## hexagonal ScPdSn in P-62m
r²SCAN results
N_3d(EF) of Sc in states/(eV·Sc atom): 0.84
N_4d(EF) of Pd in states/(eV·Pd atom): 0.35
N_5s(EF) of Sn in states/(eV·Sn atom): 0.021
N_5p(EF) of Sn in states/(eV·Sn atom): 0.45

## La5Au in Cm
r²SCAN results
N_5d(EF) of La in states/(eV·La atom): 0.99
N_4f(EF) of La in states/(eV·La atom): 0.11
N_5d(EF) of Au in states/(eV·Au atom): 0.088